When Ba3PtAu2Sb3 (#155) is calculated with PET-OMat-S (machine-learned potential), the energy of formation is -0.91 eV/atom. When SrAu2PdGe (#44) is calculated with PET-MAD-S 1.6 (machine-learned potential) (remark: doubtful: it relaxed to a cell whose proportions differ from the given one's by over 8%), the volume is 21.4 Å³/atom. We ran GW (G0W0@HSE06) on Mg3Zn3S4Se2 (#99) and found that its computed smallest direct gap is 2.252 eV. When ordered ZrSe0.5S0.5 (#74) is calculated with HSE, the computed band gap is 0.00 eV. When ScNbO4 (C2/m) is calculated with HSE06+BSE, the binding energy of the lowest direct exciton is 0.774 eV, the energy of the lowest bright exciton is 4.551 eV and the refractive index at 589 nm with excitons is 2.175. When La2NiZn (R3m) is calculated with AM05, the density of states within about 0.2 eV of the Fermi level is 0.956 states/eV per atom and the mean Fermi velocity is 2.593 10⁵ m/s. We ran MACE-MPA-0 (machine-learned potential) on ZrPdGe (#189) and found that its shear modulus (Hill average) is 68.89 GPa, its Young's modulus (Hill average) is 177.8 GPa, its elastic constant C11 is 212.1 GPa, its elastic constant C12 is 90.95 GPa, its elastic constant C13 is 116.4 GPa and its elastic constant C33 is 200.5 GPa. When MoSi (#198) is calculated with HSE, the density of states within about 0.2 eV of the Fermi level is 0.495 states/eV per atom. When KNbO3 (Amm2) (+2.4% biaxial strain in the (001) plane) is calculated with DD-RSH-CAM, the computed band gap is 4.39 eV. When Sr3Al2S6 (#139) is calculated with LAK (remark: doubtful: it includes the strain energy of another functional's geometry), the energy of formation is -1.82 eV/atom. When Cd2Hg2S3Se (#25) is calculated with TASK, the computed band gap is 1.13 eV. We ran HISS on Ga4Si (#87) and found that its density of states within about 0.2 eV of the Fermi level is 0.346 states/eV per atom. When Lu2PdAg (#123) is calculated with PBEsol+DMFT, the largest lasting moment of a d shell in the paramagnet is 0.000 μB, the largest instantaneous moment of a d shell is 0.772 μB and the mass enhancement of the quasiparticles is 1.004. When Cs2Cu2Cl2IBr (#38) (ε = +4.5% along [001], all other strain components zero) is calculated with PET-MAD-S 1.6 (machine-learned potential) (remark: without LO-TO splitting), the top optical phonon is 236 cm-1. When KMg2Cd2P3 (R-3m) (on the lattice of KMg2Cd2As3) is calculated with GGA-PBEsol, the computed smallest direct gap is 0.472 eV. We ran GGA-PBEsol on NaAg3TiS4 (P-43m) (remark: doubtful: two programs disagree under PBEsol) and found that its volume is 23.2 Å³/atom. We ran GGA-PBEsol on CaBi2HfO6 (#146) (biaxial ε∥ = -2.4%, (0001) plane) and found that its lowest optical phonon at the zone centre (negative if imaginary) is 83.71 cm⁻¹. When ReAlB4 (#191) is calculated with GGA-PBEsol, the energy of formation is 0.04 eV/atom. We ran AK13 on Ag3SF (R3) and found that its mean electronic relative permittivity is 5.164 and its long-wavelength refractive index (mean over directions) is 2.272. We ran HSE on BeLiVO4 (I-4) (+2.25% biaxial strain in the (100) plane) and found that its computed band gap is 5.24 eV. We ran GGA-PBEsol on Al2BP3 (#156) (biaxial ε∥ = -1%, (0001) plane) and found that its volume is 17.1 Å³/atom. When BaZrP2 (#166) is calculated with r2SCAN+SOC, the energy of formation is -1.36 eV/atom. When Cs3F2Br (#164) (biaxial ε∥ = -3%, (10-10) plane) is calculated with PET-OMat-S (machine-learned potential), the volume is 33.6 Å³/atom. We ran rev-vdW-DF2 on Te2Se (R3m) (at 1.5 GPa) and found that its computed band gap is 0.26 eV.